Simulation summary

We ran ωB97M-V/SMD//B3LYP-D4 on the first intermediate in the aqueous cleavage of the Sn-O bond of Sn(OH)2F-OSn(OH)3 (a cluster model of SnO2) by H2O2 (keeping its O-O bond) (3 further explicit waters, etchant at 1 mol/L, a path on which the metal first binds the new group; at this point: with the bond whole and a new group other than water on the metal) and found that its bond order (Wiberg) of the Sn–O linkage to the departing fragment is 0.39, its intrinsic atomic orbital (IAO) charge on the Sn center is 1.99 e and its partial charge on the leaving oxygen from intrinsic atomic orbital analysis is -0.86 e.